Computed values

r2SCAN run on Ta2Mn3Ge in P63/mmc finished: density of states within about 0.4 eV of the Fermi energy = 0.765 states/eV per atom, DOS spin polarization near E_F = 14.13 %, maximum atom-resolved spin moment = 1.853 μB
r2SCAN+rVV10 run on Y2Pt2Pd4B in I4/mmm, neutral V_Pd, 36-atom cell finished: density of states within about 0.4 eV of the Fermi energy = 0.323 states/eV per atom
HSE06 run on BaOs4Sb12 in Im-3, neutral Sb-on-Os antisite, 34-atom cell finished: density of states within about 0.4 eV of the Fermi energy = 0.195 states/eV per atom
MGGAC run on ordered Zr0.625Ti0.375N in P2/m finished: density of states within about 0.4 eV of the Fermi energy = 0.369 states/eV per atom
HSE06 run on Hf3ZrC2N2 in R3m, O substituting for C (next to 3 Hf and 3 Zr), 1 in 8 finished: density of states within about 0.4 eV of the Fermi energy = 0.213 states/eV per atom
vdW-DF-C09 run on Ba3ScIr2O9 in P-3m1, Y substituting for Ba (site 1 of 2), 1 in 6 finished: density of states within about 0.4 eV of the Fermi energy = 0.570 states/eV per atom, DOS spin polarization near E_F = -3.03 %, total spin magnetic moment of the cell = 1.285 μB, maximum atom-resolved spin moment = 0.395 μB
HSE06 run on Ru4Ir5 in I4/mmm, neutral Ru vacancy, 27-atom cell finished: density of states within about 0.4 eV of the Fermi energy = 0.757 states/eV per atom
MS-B86bl run on Pd14BiPbAs4 in Cmmm finished: density of states within about 0.4 eV of the Fermi energy = 0.438 states/eV per atom